DFT results

rubidium mercury indium selenide RbHg₂InSe₄ (I222) by r2SCAN -> mean atomic volume 33 Å^3/atom
Ca2RhPt3 (R-3m), +6.75% shear strain between [1-100] and [0001] by PBEsol (remark: without LO-TO splitting) -> highest optical phonon frequency at Γ 256 cm⁻¹
CaSF6 (C2) by HSE06+BSE -> lowest direct exciton binding energy 2.358 eV, optical gap (lowest bright exciton) 4.416 eV, n at 589 nm including e–h interaction 1.600
Ba₃Br₂Cl₄ (Amm2) by r2SCAN+D3(BJ)-ATM -> mean electronic dielectric constant ε∞ 3.190, zero-frequency electronic refractive index (directional average) 1.786